First-principles data

We ran r2SCAN+rVV10 on RP-phase Sr3Hf2O7 ((001) film at +2% biaxial strain, space group Cmc21, the ideal Ruddlesden-Popper cell's axes a ≤ b) (remark: not checked against measurements) and found that its lattice parameter along the a axis is 4.160 Å, its lattice constant b is 4.160 Å, its c-axis lattice constant is 20.491 Å, its cell volume per formula unit is 177.32 Å3 and its average bond angle at anions shared by neighboring octahedra is 161.8 °. When thermal ALD of Mo on Mo(110) from MoH2(EtCp)2, then NH3, then H2 (doses: 10 Pa for 2 s then 100 Pa for 10 s then 100 Pa for 10 s, with 5 s purges) is calculated with a mean-field microkinetic model on rev-vdW-DF2 (worse than guessing on published processes) (remark: this model missed its lab check; the precursor already loosens a ligand as it lands; the model has no sink for the precursor's carbon, so any that stays limits growth; no growth of Mo, with solid C favoured; that may be false, as this functional puts deposition too far uphill), the net growth per cycle (GPC) of Mo at 300 °C is 0.00 atoms/nm². When amorphous-phase Cu80Al20 (melt-quenched) is calculated with DFT (PBEsol) (remark: one sample is partly crystalline; a learned potential made the glass), the volumetric mass density is 7.68 g/cc. When the gas-phase dissociative electron attachment e⁻ + SnMeI3 → SnI3 + CH3⁻ is calculated with ωB97M-V//ωB97X-D3(BJ) (remark: not checked against measurements), the thermochemical threshold at 0 K is 2.60 eV. When Al-site Ga in B2 AlNi is calculated with r2SCAN meta-GGA (remark: not checked against measurements), the triply degenerate eigenvalue of the elastic dipole tensor (> 0 for dilatation of the crystal) is 0.3 eV. We ran rev-vdW-DF2 on the reaction Al(C2H5)(EtCp)* → Al(EtCp)* + C2H5* on Al-terminated RuAl(100) (remark: this method missed its lab check) and found that its forward activation barrier from the adsorbed reactant is 0.64 eV. We ran RPBE//r2SCAN+rVV10 on the reaction SiH2* → Si* + H2(g) (elimination from an adsorbed fragment; the group's H leaves with one of its own H atoms) bridging neighbouring atoms of two dimers in one row (Ge and Ge) on otherwise bare Ge(001)-(2×1) (2.56 nm² cell) (remark: not checked against measurements) and found that its barrier height is 1.82 eV and its E_a,rev (from adsorbed products) is 0.91 eV. When a 5-atom Ag cluster on bare cubic TaN(100), distorted (unreacted with the surface) is calculated with DFT (PBEsol) (remark: the same calculation in r2SCAN+rVV10 missed its lab check; a larger cell may hold a lower, longer shape; a soft, vacancy-free slab, unlike the real crystal), the energy of the heaped or upright form less the flat-lying form is 0.33 eV. We ran r2SCAN meta-GGA on an O atom (bonded to 1 In and 2 Ga; 3.15 Å from the defect) at an O vacancy (charge +2; the missing O was bonded to 1 In, 1 Ga and 1 Zn; nearest metals In at 2.2 Å, Zn at 2.2 Å, Ga at 2.8 Å, Zn at 3.1 Å and In at 3.5 Å) in low-density a-InGaZnO4 model with ρ = 5.24 g·cm⁻³ (remark: such values missed their lab check; a learned potential made the glass; includes a lasting rearrangement of the glass) and found that its ¹⁷O QCC (C_Q) is 6.53 MHz and its EFG asymmetry parameter η is 0.74. We ran r2SCAN+rVV10//rev-vdW-DF2 on the (112) tetragonal Al3Zr surface (I4/mmm, no. 139) (outer planes as cut: Al2/Zr/Al/Al2 at depths of 0.0/0.6/0.7/1.3 Å, axes: 4.0 × 4.0 × 17.3 Å) (remark: not checked against measurements) and found that its surface formation energy (at mid-range chemical potentials) is 1.61 J/m2. We ran scalar-relativistic ωB97M-V on an isolated neutral Y–I atom pair (lowest electronic state found, head-on collision, by centre-of-mass energy) (remark: not checked against measurements) and found that its distance of closest approach at 1000 eV is 0.704 Å and its distance of closest approach at 3000 eV is 0.4982 Å. When the addition RuO4(g) + HI(g) → RuO3(OH)I(g) is calculated with ωB97X-D3(BJ) (remark: a species has a lower, rearranged form), the ΔS_r(T = 298 K, P = 1 bar) is -114.1 J/(mol K) and the ΔZPE of reaction is 15.0 kJ mol⁻¹. We ran PBEsol + Boltzmann transport with a constant mean free path on hexagonal SnRhY (P-62m, no. 189) (r2SCAN structure) (remark: the same calculation in r2SCAN missed its lab check; so anisotropic that a polycrystal's value can lie far from the mean) and found that its single-band carrier concentration at 295 K from the absolute value of the mean R_H is 1.52 ×10²² cm⁻³ and its Hall mobility μ_H at 295 K per nanometer of mean free path is 2.12 cm2/V·s. When gas-phase fragmentation of the C2F5I⁻ anion to C2F5⁻ and atomic iodine (parent molecule: pentafluoroiodoethane) is calculated with ωB97M-V//ωB97X-D3(BJ) (remark: not checked against measurements), the ΔE_diss(0 K) is 1.63 eV. When the gas-phase reaction SiH3(NSi2H6) + H2O → SiH3(OH) + disilazane (NSi2H6: disilylamido) is calculated with PBE0-D3(BJ), the absolute value of the TS imaginary frequency is 1094 cm⁻¹, the O···H separation in the TS structure for the bond undergoing scission is 1.280 Å, the Si···N separation in the TS structure for the bond undergoing scission is 1.924 Å, the interatomic distance between nitrogen and hydrogen in the transition state, for the bond that forms is 1.213 Å and the interatomic distance between silicon and oxygen in the transition state, for the bond that forms is 1.957 Å. We ran r2SCAN + T-matrix on N-site Cl in wurtzite AlN (P63mc, no. 186) (neutral, Cl relaxed off the site) (remark: not checked against measurements; the change in the bonds probably reaches beyond the atoms calculated) and found that its ν_res for phonon scattering is 3.3 THz. We ran binary-encounter-Bethe (BEB) theory on Hartree-Fock orbitals with an ωB97M-V threshold on gaseous GaF (name: gallium monofluoride) (remark: not checked against measurements) and found that its total electron-impact ionization cross section at 12 eV is 0.162 Å², its total electron-impact ionization cross section at 15 eV is 0.526 Å², its total electron-impact ionization cross section at 20 eV is 1.27 Å², its total electron-impact ionization cross section at 30 eV is 2.37 Å², its total electron-impact ionization cross section at 50 eV is 3.40 Å² and its total electron-impact ionization cross section at 70 eV is 3.77 Å². When the reaction Si2* → 2 Si* on Rh(211) is calculated with harmonic transition-state theory on rev-vdW-DF2 (remark: this method missed its lab check on barriers; the barrier may be too low, as DFT didn't follow the whole path), the 300 °C reverse rate constant per site at unit coverages, log10(k/s⁻¹) is 5.9. We ran HSE06 ΔSCF on r2SCAN+rVV10 geometries on a surface O atom (bonded to H and Si, and to Ga of the adsorbate; donating an H bond to O; level with the adsorbate-free surface's top heavy atom) beside intact adsorbed GaEt3 on dimerized Si(100) (2×1) fully covered by OH/H pairs, one per dimer, with the OH groups in line along one side of the row (coverage 0.85 per nm²) (remark: its lab check passed, but had no case like this) and found that its binding energy E_b of the oxygen 1s level with respect to the vacuum level of the surface without adsorbates (calibrated to one measured line) is 536.90 eV. When the reaction C4H7O2* + H* → C3H8 + CO2* at a full inhibitor layer of butanoic acid (bound by nPrCOOH + OH* → C4H7O2* + H2O; 3.4 per nm²) on OH-terminated amorphous SiO2 (4.1 OH nm⁻²) (1.45 nm² cell) is calculated with optB88-vdW//r2SCAN+rVV10 (remark: r2SCAN+rVV10 missed its lab check on layers' densities and losses; one patch of a glass that a learned potential made; the slab has a lower form), the ΔE_rxn to the separated products is 1.98 eV. We ran RPBE on rescaled PBEsol geometries on the (332) ScAl3 surface (L12 structure, unreconstructed, vicinal to (111), lowest-energy edge termination in PBEsol at midway chemical potentials, whose least coordinated atom is Al with 7 neighbours, with 0.33 fewer Sc atoms per period than the crystal and its terraces would have) (remark: not checked against measurements) and found that its work function φ is 4.08 eV. When MoO2Cl2 adsorbed on a full inhibitor layer of butylphosphonic acid (bound by BuPO3H2 + OH* → PC4H10O3* + H2O; 5.4 per nm²), less one molecule per cell, on OH-terminated amorphous Al2O3 (7.2 OH nm⁻²) (1.11 nm² cell) is calculated with transition-state theory on rev-vdW-DF2//r2SCAN+rVV10 (remark: not checked against measurements; one patch of a glass that a learned potential made; the reference layer relaxed to a lower form; the slab has a lower form; with estimated vibrations), the Arrhenius activation energy of molecular desorption at 400 °C is 0.81 eV, the base-10 logarithm of the rate constant for desorption of the intact molecule in s⁻¹ at 250 °C is 10.6 and the base-10 logarithm of the rate constant for desorption of the intact molecule in s⁻¹ at 400 °C is 12.4. We ran RPBE//r2SCAN+rVV10 on the reaction SiMe2(NMe2)2 → SiMe2(NMe2)* + NMe2* (dissociative adsorption) on bare TiN(100) (1.16 nm² cell) (remark: r2SCAN+rVV10 missed its lab check on barriers; crowded by its periodic images) and found that its relative energy of the transition state (zero = separated reactants) is 1.64 eV and its reverse activation barrier E_a(rev) is 0.15 eV. When an O atom (bonded to 1 In and 2 Ga at 1.85 to 2.17 Å) in amorphous In-Ga oxide (In:Ga = 1:2) (defect-free, quenched sample 2) is calculated with r2SCAN with semicore states (remark: such values missed their lab check; a learned potential made the glass), the ¹⁷O QCC (C_Q) is 5.08 MHz. When outward diffusion of C at the stepped Ir(211) surface (1.4 C atoms/nm², from its most stable site 2.15 to 4.3 Å deep to that up to 2.15 Å deep) is calculated with rev-vdW-DF2, the energy barrier for the entire pathway, neglecting zero-point vibrational energy is 1.50 eV, the zero-point energy correction to the barrier is 0 eV and the attempt frequency ν_0 (T = 300 °C) is 7.1e+12 s⁻¹. When O-site As in periclase (MgO) (charge -1, no free-carrier scattering, 1e20 defects/cm³) is calculated with HSE06 (partly with r2SCAN force constants) + T-matrix and Boltzmann transport (remark: the same calculation in r2SCAN missed its lab check on dopants that give free carriers), the LTC at 300 K with the defect modelled solely by its mass difference ΔM is 45.8 W/(m·K). When In on B's site in free-standing monolayer h-BN is calculated with rev-vdW-DF2 (remark: such values missed their lab check), the acceptor level (0/−1) above E_v is 2.31 eV and the Fermi-level position of the 0/-1 charge-state transition, with the vacuum level as zero is -3.66 eV. We ran optB88-vdW//rev-vdW-DF2 on CH3CH(CH3)CH3 on the Al/Co-terminated (110) surface of CoAl (remark: the same calculation in rev-vdW-DF2 missed its lab check) and found that its adsorption energy (negative values indicate binding) is -0.54 eV and its energy of formation from CH4(g) and H2(g) is 1.36 eV. When a Ga atom (bonded to 5 O at 1.88 to 2.07 Å) in amorphous phase of In-Ga-Zn-O with 2:1:3 cation stoichiometry (defect-free, quenched sample 2) is calculated with r2SCAN meta-GGA (remark: such values missed their lab check; a learned potential made the glass), the C_Q (e²qQ/h) of ⁷¹Ga is 7.4 MHz and the EFG asymmetry parameter η is 0.44. We ran LAK on r2SCAN geometries on an O atom (neighbours Ga at 1.85 Å (which has 3 O), Ga at 1.86 Å (4 O), Zn at 1.97 Å (4 O); 3.17 Å from the defect) at an O vacancy (charge +1; the missing O was bonded to 1 Ga and 2 Zn; nearest metals Ga at 1.9 Å, Zn at 2.1 Å, Zn at 2.5 Å, Zn at 3.2 Å and Ga at 3.3 Å) in amorphous phase of In-Ga-Zn-O with 1:1:2 cation stoichiometry (remark: not checked against measurements; a learned potential made the glass; this form is never the stable one in HSE06) and found that its ¹⁷O a_iso is -47.9 MHz, its ¹⁷O hyperfine coupling A_xx (smallest-magnitude principal value) is -37.0 MHz, its ¹⁷O HFC tensor principal value of intermediate magnitude is -37.4 MHz and its oxygen-17 principal hyperfine parameter A of largest magnitude is -69.4 MHz. We ran r2SCAN+rVV10//rev-vdW-DF2 on the surface dissociation step CH3O* + * → CH3* + O* on Al/Ir-terminated IrAl(110) (remark: not checked against measurements) and found that its reaction energy for separately adsorbed reactants and products is -0.29 eV. We ran rev-vdW-DF2 on Ti(C2H4)CpCl2 adsorbed on Al-terminated γ-TiAl(110) (remark: this method missed its lab check) and found that its formation energy w.r.t. Ti(s) + CH4(g) + HCl(g) + H2(g) is 3.28 eV.